{"compound": "LaS(100) covered by YB4(100)", "method": "r²SCAN+rVV10", "work of separation [J/m²]": 1.86, "shortest distance across [Å]": 2.57, "contact potential [eV]": 1.70}
{"compound": "F-43m CdSe(110) on P-4m2 InGaSb2(100) [zincblende (110)]", "method": "r²SCAN+rVV10 with HSE06 band edges", "remark": "not checked against measurements", "valence offset (film less substrate) [eV]": -1.40, "conduction offset (film less substrate) [eV]": -0.12}
{"compound": "SiO2(amorphous)/HfO2(largely crystalline) with a layer of 75% Mg–25% Pr mixed oxide", "method": "r²SCAN with HSE06's opening", "remark": "a learned potential made the glass; 4f levels left out", "calculated slab gap [eV]": 4.899}
{"compound": "NiAl(110)/Na2S(111) Schottky contact", "method": "r²SCAN+rVV10 with HSE06 band edges", "remark": "this method failed a lab check: a barrier's change between two metals on one substrate", "electron barrier [eV]": 1.80, "hole barrier [eV]": 1.78}
{"compound": "ZrRu on top of In2AsP(001)", "method": "r2SCAN meta-GGA", "interface energy [J/m²]": -0.14}
{"compound": "Pm-3m HoHg(110) on R-3m RbLaS2(10-14)", "method": "r²SCAN+rVV10", "remark": "this method failed a lab check: work of separation", "work of separation [J/m²]": 0.76}
{"compound": "InOF(100) covered by hexagonal C(0001)", "method": "r²SCAN+rVV10", "shortest distance across [Å]": 2.67, "interface dipole [eV]": -1.92}
{"compound": "P21/m MoTe2(001) on P-6m2 NbN(10-10)", "method": "r²SCAN+rVV10", "work of separation [J/m²]": 0.46, "shortest distance across [Å]": 3.29, "contact potential [eV]": -0.95}
{"compound": "Fdd2 PtF4(010) on P4/nmm BaHBr(101)", "method": "r²SCAN+rVV10 with HSE06 band edges", "valence offset (film less substrate) [eV]": -2.32, "conduction offset (film less substrate) [eV]": -3.10}
{"compound": "Pnma CaZrO3(100) on P42/mnm RuO2(100)", "method": "r²SCAN+rVV10", "remark": "an idealized interface; this method failed its lab check", "inverse interface capacitance with relaxed ions [m²/F]": 0.6, "added equivalent oxide thickness with relaxed ions [Å]": 0.2}
{"compound": "GaAs0.625Sb0.375/In0.6875Al0.3125As on InP(001)", "method": "HSE06+SOC", "electron barrier from the first layer into the second [eV]": -0.095, "hole barrier from the first layer into the second [eV]": 0.462, "calculated first layer's gap [eV]": 0.637, "calculated second layer's gap [eV]": 1.003}
{"compound": "TiRe(111)/Sn2S3(001) Schottky contact", "method": "r²SCAN+rVV10 with HSE06 band edges", "remark": "this method failed a lab check: a barrier's change between two metals on one substrate", "electron barrier [eV]": 0.38, "hole barrier [eV]": 0.84}
{"compound": "AlAsSb (Sb fraction 0.5)/Al0.375Ga0.625As0.375Sb0.625 heterojunction on a (001) InP substrate", "method": "HSE06+SOC", "electron barrier from the first layer into the second [eV]": 0.027, "hole barrier from the first layer into the second [eV]": -0.430, "calculated first layer's gap [eV]": 1.566, "calculated second layer's gap [eV]": 1.163}
{"compound": "Sb(0001) on TiN(110) (rock salt structure)", "method": "r²SCAN+rVV10", "work of separation [J/m²]": 1.29, "work of adhesion (at most twice the metal's surface energy) [J/m²]": 0.60, "contact angle [degrees]": 0, "spacing [Å]": 2.51}
{"compound": "CuBr(110) on a cubic ZnS(110) substrate", "method": "r²SCAN+rVV10 with HSE06 band edges", "remark": "not checked against measurements", "valence offset (film less substrate) [eV]": 0.97, "conduction offset (film less substrate) [eV]": -0.25}
{"compound": "P4/mmm FePt(101) on Pn-3m SiC2N4(111)", "method": "r²SCAN+rVV10", "shortest distance across [Å]": 2.00}